| Formula | Space group | System | Method | Remark | Result |
|---|---|---|---|---|---|
| MnCo | Amm2 | - | LDA | - | average DOS within approximately ±0.4 eV of the Fermi level 1.267 states/eV per atom; highest spin moment of any atom 0.001 Bohr magnetons |
| murdochite-type Ni6MnO8 | - | uniaxially strained by -1.5% along [110], zero transverse strain | PBE | not the ground state | average DOS within approximately ±0.4 eV of the Fermi level 0.503 states/eV per atom; spin polarization near the Fermi level -13.10 %; highest spin moment of any atom 2.722 Bohr magnetons; total energy per atom referenced to zero strain 1.825 meV atom⁻¹; axial stress under uniaxial loading (tensile positive) -3.230 GPa |